r²SCAN on HSE06 geometries predicts that Si on Ge's site next to Y on Ge's site in α-quartz GeO2 (P3121) (charge 0, spin 1/2, about C1 symmetry, nucleus: Ge with 4 O at 1.73 to 1.74 Å, 4.42 Å from the atom with the most spin) (remark: a lower, rearranged state exists) has a C_Q(⁷³Ge) of 7.36 MHz and a local spin population from Voronoi analysis of 0.000 electrons.